Simulation summary

Formula	Space group	Case	Method	Vacancy-induced Δμ_tot [μ_B]
Mg₆Rh	No. 63	V_Rh⁰	r2SCAN meta-GGA	0.00